Computed values

compound	space group	case	functional	remark	result
cubic MnCu$_3$Te$_4$	P$\bar{4}$3m, cubic	O$_{\mathrm{i}}^{×}$, supercell size: 32 atoms	PBEsol+DMFT	-	largest long-lived d-shell local moment in the paramagnetic state 3.588 Bohr magnetons; maximum short-time (τ = 0) d-shell moment 3.741 Bohr magnetons
tetragonal Sc$_5$InAl$_2$	I4/mcm, tetragonal	Ti$_{\mathrm{Sc}}$ (6-fold site), substitution level 1/20	r2SCAN+SOC	-	DOS within ~0.4 eV of E$_F$ 0.920 states/eV per atom
monoclinic InAu$_2$SnBi	C2/m, monoclinic	(010) slab, 6.7 Å slab	PBEsol	-	theoretical band-gap energy 0.00 eV
tetragonal Mg$_2$Ni$_4$C	I4$_1$/amd, tetragonal	(001) slab, 5.6 Å slab	MACE-MPA-0 (machine-learned potential)	-	γ$_{surf}$ 1.49 J/m²
orthorhombic Sr$_3$MnN$_3$	Cmcm, orthorhombic	V$_{\mathrm{N}}^{×}$ (site 2 of 2), supercell size: 28 atoms	r2SCAN	-	mean outward NN displacement Δr around the defect 0.127 Å; maximum displacement of a host atom from its unrelaxed position 0.163 Å
NbCoTe2	P3m1	neutral Nb vacancy, 36-atom cell	PBEsol	doubtful: the moment doesn't fit the electron count, so bands are partly filled on this k-mesh	total magnetization of the cell 2.272 Bohr magnetons; largest atomic spin magnetic moment 0.913 Bohr magnetons
tetragonal CePd2Si2	I4/mmm, tetragonal	(100) facet, 4.1 Å film	PBEsol	-	γ$_{surf}$ 1.68 J/m²
rhombohedral Ca$_4$Mg$_3$	R$\bar{3}$, rhombohedral	(10$\bar{1}$0) slab, 8.6 Å slab	HSE06	-	theoretical band-gap energy 0.00 eV
tetragonal CoPtCuAl$_5$	P4mm, tetragonal	(110) slab, 4.0 Å slab	PBEsol	-	net magnetization 0.00 Bohr magnetons per atom
tetragonal ordered Ta$_{0.5}$Nb$_{0.5}$W$_3$	P4/mmm, tetragonal	Mo$_{\mathrm{Ta}}$, substitution level 1/4	r2SCAN+SOC	-	ΔE$_{sub}$ 0.24 eV
SnSi3C2Ge2	Fmm2	neutral Si interstitial, 32-atom cell	PBEsol	-	DOS within ~0.4 eV of E$_F$ 0.214 states/eV per atom
monoclinic Ca$_2$HgBr$_6$	C2/m, monoclinic	two-dimensional (2D) nanosheet, 1 ML	HSE06+D3(BJ)	-	electron affinity 4.41 eV
orthorhombic SrPdAuGa$_2$	Cmme, orthorhombic	-	r2SCAN	doubtful: this method may have relaxed the cell to another structure than the given one	DOS within ~0.4 eV of E$_F$ 0.457 states/eV per atom
orthorhombic Pd$_3$Se	Cmcm, orthorhombic	(100) slab, 3.8 Å slab	PET-OMat-S (machine-learned potential)	-	γ$_{surf}$ 1.19 J/m²
tetragonal Cs$_2$TlVSe$_4$	I$\bar{4}$2m, tetragonal	(001) slab, 11.5 Å slab	r2SCAN	-	electron affinity 4.11 eV
trigonal ScBi$_3$Sb$_2$Te$_9$	P3m1, trigonal	Cu$_{\mathrm{i}}^{×}$, 45-atom supercell, referenced to the pure elements	rVV10	-	E$_f$ 0.71 eV
triclinic La$_3$Pt$_3$Ge	P$\bar{1}$, triclinic	Sb$_{\mathrm{Ge}}$, substitution level 1/4	optB88-vdW	doubtful: it includes the strain energy of another functional's geometry	ΔE$_{sub}$ -0.08 eV
tetragonal SrAg$_2$GaSi	I4mm, tetragonal	(100) slab, 4.4 Å slab	HSE06	doubtful	DOS within ~0.2 eV of E$_F$ 0.333 states/eV per atom
monoclinic Na$_2$TeO$_3$	P2$_1$/c, monoclinic	Se$_{\mathrm{O}}$ (site 3 of 3), substitution level 1/24	HSE06	-	theoretical widest gap in the density of states around E$_F$ 4.166 eV; theoretical E$_{gap}$ (HOMO-LUMO) 4.166 eV
rhombohedral BaRhPd$_2$Ga$_4$	R$\bar{3}$m, rhombohedral	(11$\bar{2}$0) slab, 10.6 Å slab	HSE06	-	theoretical band-gap energy 0.00 eV
trigonal RbHgBiBr$_6$	P312, trigonal	-	PBEsol	without LO-TO splitting	highest Γ-point phonon frequency 152 cm^-1
tetragonal CoNi$_3$Pt$_4$	I4/mmm, tetragonal	-	EAM (force field)	-	compression modulus 219 GPa
orthorhombic CdHg$_2$Zn$_3$Se$_6$	Pmm2, orthorhombic	V$_{\mathrm{Hg}}^{×}$ (site 2 of 2), 24-atom supercell, referenced to the pure elements	PBEsol	-	E$_f$ 2.35 eV
monoclinic Sc$_3$Hf$_2$N$_4$	C2/m, monoclinic	-	PBEsol	-	DOS within ~0.2 eV of E$_F$ 0.317 states/eV per atom
rhombohedral ordered Ga$_{0.5}$Al$_{0.5}$P$_{0.125}$As$_{0.875}$	R3, rhombohedral	V$_{\mathrm{As}}^{×}$ (site 1 of 3), supercell size: 32 atoms	r2SCAN	-	theoretical widest gap in the density of states around E$_F$ 0.260 eV; theoretical E$_{gap}$ (HOMO-LUMO) 0.000 eV
orthorhombic Cs$_2$Li$_3$GaO$_4$	Ibam, orthorhombic	V$_{\mathrm{Li}}^{×}$ (site 1 of 2), 40-atom supercell, referenced to the pure elements	SevenNet-l3i5 (machine-learned potential)	-	E$_f$ 2.90 eV
rhombohedral Ag$_4$CuS$_2$	R$\bar{3}$m, rhombohedral	(0001) slab, 14.2 Å slab	vdW-DF3-opt2	-	WF 4.85 eV
trigonal TaW$_4$Mo	P$\bar{3}$m1, trigonal	-	PBEsol	-	V/N 15.9 A^3/atom
trigonal La$_2$PbCl$_2$	P$\bar{3}$m1, trigonal	-	HSE06+D3(BJ)	-	theoretical widest gap in the density of states around E$_F$ 0.717 eV; theoretical E$_{gap}$ (HOMO-LUMO) 0.717 eV
hexagonal YPtPdIn	P6$_3$mc, hexagonal	Pd$_{\mathrm{i}}^{×}$, 32-atom supercell, referenced to the pure elements	optB88-vdW	doubtful: it includes the strain energy of another functional's geometry	E$_f$ -0.08 eV
hexagonal CaCu$_2$Zn$_9$	P6/mmm, hexagonal	V$_{\mathrm{Cu}}^{×}$, supercell size: 36 atoms	r2SCAN	-	mean outward NN displacement Δr around the defect -0.070 Å; maximum displacement of a host atom from its unrelaxed position 0.142 Å
Ti4Mn4VFe3Al4	P-43m	-	PBEsol	doubtful	DOS within ~0.4 eV of E$_F$ 0.943 states/eV per atom; electron spin polarization in an energy window around E$_F$ -51.26 %; largest atomic spin magnetic moment 1.790 Bohr magnetons